First-principles data

With r²SCAN+rVV10, we obtain for a surface O atom (bonded to 3 Ru, and to Hf of the adsorbate; 0.1 Å above the adsorbate-free surface's top heavy atom) beside intact adsorbed Hf(MeCp)2Me(OMe) on Ru(0001), with a quarter layer of O in hcp hollows (2×2) (coverage 0.57 per nm²) (remark: at best metastable, as a reacted form is lower) a shortest bond length O-Ru of 2.02 Å, a longest bond length O-Ru of 2.12 Å and a bond length O-Hf (to the adsorbate) of 2.20 Å.